DFT results

BaSeI [No. 71], on the lattice of BaTeI by sX-LDA -> calculated band gap 2.54 eV
BaSrCl4 [R-3m] by HSE06 -> calculated band gap 6.62 eV
SnLaRbBr$_6$ [No. 149], +2% biaxial strain in the (11-20) plane by sX-LDA -> calculated band gap 3.97 eV
NbGa [Cmcm] by HISS -> calculated band gap 0.00 eV
Cu$_3$Mg$_3$S$_4$Te$_2$ [No. 156] by HSE06 -> calculated band gap 0.00 eV
CsI$_{4}$K$_{2}$Tl [P2/m] by WC -> calculated band gap 3.37 eV
CdAg$_2$SiSeTe$_3$ [No. 8], -1.2% biaxial strain in the (100) plane by HSE06 -> calculated band gap 1.17 eV
CuNa$_2$RbO$_2$ [No. 139] by DSH -> calculated band gap 5.34 eV